Relaxed structures from a DFT study of the aqueous cleavage of the Si-O bond of Si(OH)2F-OSiH3 (a cluster model of SiO2) by HF; 2 further explicit waters

They can include metastable forms and fragments. Learned potentials proposed many of the starting structures.

The reactants' complex (2 F, 10 H, 5 O and 2 Si atoms, singlet), relaxed in B3LYP-D4 in a continuum of water:
19
pbc="F F F"
O -1.593 -1.649 0
Si -1.492 -0.569 -1.2
O -0.436 -0.963 -2.366
F -2.912 -0.579 -1.951
O -1.253 0.914 -0.61
Si -0.356 2.288 -0.45
F 2.054 -1.197 -1.412
O -0.221 -0.851 2.184
O 2.137 -0.47 0.874
H -1.145 -1.421 0.855
H 0.505 -1.085 -2.1
H -1.215 3.448 -0.779
H 0.806 2.237 -1.367
H 0.111 2.386 0.952
H 2.078 -0.871 -0.433
H -0.134 -1.473 2.926
H -0.589 -0.04 2.572
H 1.277 -0.573 1.359
H 2.377 0.468 0.947

The products' complex (2 F, 10 H, 5 O and 2 Si atoms, singlet), relaxed in B3LYP-D4 in a continuum of water:
19
pbc="F F F"
O 1.194 -1.568 1.145
Si 0.402 -0.913 2.381
O -0.662 0.227 2.025
F 1.42 -0.268 3.438
O 1.269 0.047 -0.948
Si 1.44 1.684 -0.702
F -0.257 -2.125 3.197
O -2.305 0.028 0.01
O -0.909 -0.838 -2.24
H 1.292 -1.011 0.321
H -1.288 0.149 1.235
H 2.138 1.837 0.595
H 2.254 2.29 -1.784
H 0.113 2.342 -0.661
H 0.51 -0.274 -1.506
H -1.854 -0.265 -0.815
H -2.693 0.891 -0.204
H -0.932 -1.797 -2.392
H -1.133 -0.436 -3.095

An intermediate (2 F, 10 H, 5 O and 2 Si atoms, singlet), relaxed in B3LYP-D4 in a continuum of water:
19
pbc="F F F"
O 0.499 -0.146 1.337
Si -0.542 -0.133 -0.012
O 0.157 -0.06 -1.543
F -0.491 -1.864 -0.047
O -2.188 -0.15 0.193
Si -3.336 -1.327 0.286
F -0.506 1.556 0.051
O 2.443 1.451 -1.402
O 2.539 1.338 1.095
H 1.7 0.751 1.283
H 0.321 -0.928 -1.94
H -3.109 -2.216 1.452
H -3.379 -2.144 -0.952
H -4.641 -0.643 0.453
H 1.636 0.903 -1.585
H 2.387 2.218 1.484
H 3.181 0.988 -1.83
H 2.577 1.44 0.039
H 0.75 -1.034 1.637

An intermediate (2 F, 10 H, 5 O and 2 Si atoms, singlet), relaxed in B3LYP-D4 in a continuum of water:
19
pbc="F F F"
O -1.23 -0.998 -0.562
Si -0.71 -0.865 1.013
O 0.403 -1.885 1.687
F -1.126 0.511 1.78
O 0.784 0.065 0.369
Si 2.365 -0.523 0.2
F -2.036 -1.688 1.646
O -1.475 1.211 -2.248
O 0.336 2.313 -0.619
H -2.056 -1.497 -0.658
H 0.047 -2.657 2.15
H 3.017 -0.635 1.519
H 3.044 0.505 -0.619
H 2.336 -1.816 -0.51
H -1.455 0.393 -1.7
H -2.389 1.529 -2.196
H 0.597 1.035 -0.013
H -0.391 2.079 -1.261
H -0.06 2.923 0.023
